Compound  Space group  Case  Method  Remark  Lattice thermal conductivity at 200 K [W/(m K)]  Lattice thermal conductivity at 400 K [W/(m K)]  Lattice thermal conductivity at 600 K [W/(m K)]
4H-silicon carbide  -  silver incorporated on the silicon sublattice, polytype 4H, site Si(h), charge state 0, 3 unpaired e⁻, defect conc. 1E20/cm³, avg. over directions  PBEsol (partly with r²SCAN force constants) + T-matrix and Boltzmann transport  the same calculation in r2SCAN missed its lab check; leaves out scattering by the defect's spin or reorientation; from a small supercell, whose images affect the defect strongly  221  117  83.2
wurtzite aluminum nitride  -  molybdenum interstitial, neutral defects, 1 × 10²⁰ cm⁻³, directionally averaged  r²SCAN + T-matrix and Boltzmann transport  this method missed its lab check  170  98.1  72.7
C  Fd-3m  Ce on C's site, neutral, 1e20 defects/cm³  r²SCAN + T-matrix and Boltzmann transport  this method missed its lab check  431  372  347